DFT results

| Compound | Case | Theory | Remark | Result |
|---|---|---|---|---|
| the Σ17 (410)[001] symmetric tilt grain boundary in fcc Cu | pulled along its normal at 0 K with the lateral lattice held, 54-site bicrystal 3.6 Å across at its narrowest with boundaries 12 Å apart, 450 eV cutoff, strain counted from the clean bicrystal's length, tension positive | r2SCAN | - | σ<sub>n</sub> at ε = 0% -0.6 GPa; σ<sub>n</sub> at ε = 3% 4.5 GPa; σ<sub>n</sub> at ε = 6% 8.5 GPa; σ<sub>n</sub> at ε = 9% 12.0 GPa; σ<sub>n</sub> at ε = 12% 14.7 GPa; σ<sub>n</sub> at ε = 12.75% 15.0 GPa |
| perfect fcc lattice of iridium | pulled normal to (331) at 0 K with the lateral lattice held and no shear, in its smallest cell, which allows no slip, tension positive | RPBE | - | σ<sub>n</sub> at ε = 0% 0.1 GPa; σ<sub>n</sub> at ε = 3% 16.7 GPa; σ<sub>n</sub> at ε = 6% 28.3 GPa; σ<sub>n</sub> at ε = 9% 35.7 GPa; σ<sub>n</sub> at ε = 12% 39.8 GPa; σ<sub>n</sub> at ε = 15% 41.6 GPa |
| a perfect crystal of C11b MoSi2 | pulled normal to (103) at 0 K with the lateral lattice held and no shear, in its smallest cell, which allows no slip, tension positive | PBEsol | - | σ<sub>n</sub> at ε = 0% -0.4 GPa; σ<sub>n</sub> at ε = 3% 13.2 GPa; σ<sub>n</sub> at ε = 6% 23.7 GPa; σ<sub>n</sub> at ε = 9% 31.5 GPa; σ<sub>n</sub> at ε = 12% 36.9 GPa; σ<sub>n</sub> at ε = 15% 40.0 GPa |
| the (11-22)[1-100] symmetric tilt grain boundary in hcp Ru | pulled along its normal at 0 K with the lateral lattice held, 44-site bicrystal 4.7 Å across at its narrowest with boundaries 13 Å apart, 450 eV cutoff, strain counted from the clean bicrystal's length, tension positive | r2SCAN | a rearranged structure's, as it has already given way in part | σ<sub>n</sub> at ε = 15% 36.9 GPa; σ<sub>n</sub> at ε = 18% 37.6 GPa; σ<sub>n</sub> at ε = 18.75% 37.6 GPa; σ<sub>n</sub> at ε = 19.5% 37.4 GPa |